Computed values

crystal	symmetry	system	functional	remark	surface energy σ [J/m^2]
NaGaAlAsTe<sub>2</sub>(001) surface	Pmm2	-	r2SCAN+rVV10	may be polar	0.65
RaPb<sub>2</sub>TeSe<sub>2</sub>(01-12) surface	P-3m1	-	r2SCAN+rVV10	-	0.48
Lu7AgGe4O20	P-1	(010) surface	DFT-r2SCAN	-	0.99
Ba<sub>4</sub>Nb<sub>2</sub>O<sub>9</sub>(010) surface	P2/c	-	DFT-r2SCAN	-	0.55
Hf<sub>2</sub>Co(111) surface	Fd-3m	NSP calculation	DFT-r2SCAN	perhaps lowered by a distortion	2.01
Sc<sub>2</sub>CSe(10-12) surface	P6<sub>3</sub>/mmc	-	DFT-r2SCAN	-	1.32
AlWO<sub>3</sub>(OH)<sub>3</sub>(21-30) surface	P6<sub>3</sub>	-	r2SCAN+rVV10	-	0.86
NaGe<sub>30</sub>MoTe<sub>8</sub>Se<sub>24</sub>(0001) surface	R3m	-	r2SCAN+rVV10	-	0.35
LaCu<sub>3</sub>SeS<sub>2</sub>(010) surface	Pnma	-	r2SCAN+rVV10	-	0.73
K<sub>2</sub>CdSnO<sub>4</sub>(101) surface	I-4	-	DFT-r2SCAN	-	0.71
ordered Ge<sub>0.5</sub>Si<sub>0.5</sub>O<sub>2</sub>(101) surface	C222<sub>1</sub>	-	DFT-PBEsol	-	1.18
Mg<sub>2</sub>PN<sub>3</sub>(201) surface	P4<sub>2</sub>/mnm	-	DFT-r2SCAN	-	1.19